Calculated properties

gas-phase EI fragmentation IrCl3(OH) + e⁻ → [IrCl2(OH)]⁺ + Cl + 2e⁻ by r²SCAN-D4//ωB97X-D3(BJ) (remark: not checked against measurements) -> thermodynamic threshold energy at 0 K 11.61 eV
silanol-terminated SiO2 (α-cristobalite, (101) face) with 4.9 single ≡Si–OH sites per nm², Cl atom (in Cl2H2MoNO; bonded to Mo; accepting an H bond from O; one of 2 alike) of the adsorbed product of the step O-MoOCl3* + NH3 → O-MoOCl2(NH2)* + HCl (earlier: MoOCl4 binds at O-H and loses Cl as HCl), coverage 0.61 per nm² by HSE06 ΔSCF on r²SCAN+rVV10 geometries (remark: its lab check passed, but had no case like this; the product may have lower forms) -> Cl 2p3/2 XPS binding energy referred to the vacuum level of the surface before adsorption and calibrated to a single measured peak 204.42 eV
lone Mo adatom on 3% biaxially compressed Ir(111) by RPBE (remark: not checked against measurements) -> adatom migration barrier for hopping in the most favorable direction 0.457 eV
wurtzite GaN (P63mc), interstitial N, charge -1, Cs symmetry, local vibrational mode: the 4th highest of 5, in a phonon gap by DFT (r2SCAN) (remark: its lab check passed, but had no case like this) -> harmonic ¹⁴N → ¹⁵N isotope shift for the defect N atom -5.2 cm-1
B3 aluminum phosphide, As atom occupying a P lattice site (As_P), neutral, 1e20 defects/cm³ by r²SCAN + T-matrix and Boltzmann transport (remark: this method missed its lab check) -> relative lowering of the 300 K lattice thermal conductivity 41 %, increase in thermal resistivity at 300 K 6.5 m K/kW
clean Al(111), Hf atom (in C6H18HfN3; bonded to 3 N, and to 3 Al of the surface) of the adsorbed product of the step Hf(NMe2)4 → Hf(NMe2)3* + NMe2*, coverage 0.91 per nm² by r²SCAN+rVV10 (remark: the product may have lower forms) -> shortest Hf–N bond 2.02 Å, longest Hf-N bond distance 2.23 Å, shortest Hf–Al_surf bond distance 2.91 Å, distance from Hf to the farthest surface Al atom bonded to it 3.24 Å, Δz above the uppermost heavy atom of the adsorbate-free surface 2.5 Å
Pca2₁ ZrO2 with 3.12% Ba on cation sites, compensated by vacancies on 1.56% of O sites, (001) film at 0% biaxial strain, one quasi-random Zr31BaO63 cell, uniform polarization reversal with oxygen crossing the cation planes, through Pbcm by DFT-LDA (remark: not checked against measurements) -> ferroelectric switching barrier 129.3 meV per formula unit, ΔE(reversed − initial), same dopant site occupancy -0.1 meV per formula unit, spontaneous polarisation along c, taken as half the switched charge 63.2 μC cm⁻²
the aqueous cleavage of the Si-Si bond of SiH3-SiH3 (a cluster model of silicon) by HF2⁻, 3 further explicit waters, etchant at 1 mol/L, associative path by r²SCAN-D4/SMD//B3LYP-D4 (remark: this method missed its lab check) -> Gibbs energy of activation at 25 °C taken as the largest increase from the reactants or any preceding minimum 93.1 kJ/mol, log10 of the per-bond transition state theory rate in s⁻¹ at 25 °C in 1 M etchant -3.5
wurtzite Al0.67Sc0.33N(0001) thin-film capacitor with its top and bottom Al(111) electrodes shorted together, 8 cation planes thick, ordered alloy with zigzag chains of the rarer cation, fcc Al strained to fit the film, abrupt single-domain model, with 1/3 H added for each outermost cation at its top interface, at the bottom electrode by RPBE on r²SCAN+rVV10 geometries (remark: the same calculation in r2SCAN+rVV10 missed its lab check; an electrode reconstructed; includes any change in the interface's bonding) -> change in the interfacial barrier E_C − E_F on ferroelectric switching (P away from minus toward the electrode) -0.31 eV
ScF3(100) at its fivefold site, reaction Sc* + 3 F* + 3 HCl(g) → Sc vacancy + ScCl3(g) + 3 HF(g) at a top Sc atom (originally bonded to 5 F), 1.62 nm² cell by ωB97M-V//r²SCAN+rVV10 (remark: r2SCAN+rVV10 missed its lab check on which materials etch; the vacancy's form may be peculiar to r2SCAN+rVV10) -> ΔE_rxn per atom removed (overall reaction) 5.86 eV
InGaZnO4 in a low-density amorphous state at 5.24 g/cm³, 10 O atoms (those within 4 Å of the defect) at an O vacancy (charge +2; the missing O was bonded to 2 Ga and 2 Zn; nearest metals Zn at 1.8 Å, Zn at 2.5 Å, Ga at 2.5 Å, Ga at 2.6 Å and Zn at 3.5 Å) by DFT (r2SCAN) (remark: not checked against measurements; a learned potential made the glass; includes a lasting rearrangement of the glass; without the cell's charged background, about 0.2 eV higher per unit of positive charge) -> average initial-state O 1s core-level binding energy shift relative to the same atoms in the defect-free structure 0.06 eV
bare Co(0001), surface Co atom (bonded to 9 Co, and to O and C of the adsorbate; 0.1 Å above the adsorbate-free surface's top heavy atom; one of 2 alike) beside the adsorbed product of the step Ru(dmbd)(CO)3 → Ru(dmbd)(CO)2* + CO* (dmbd = 2,3-dimethylbutadiene), coverage 1.19 per nm² by r²SCAN+rVV10 (remark: the product may have lower forms) -> shortest Co–Co bond length 2.41 Å, Co-Co bond length (max) 2.51 Å, bond length between surface Co and adsorbate O 2.12 Å, bond length between surface Co and adsorbate C 2.15 Å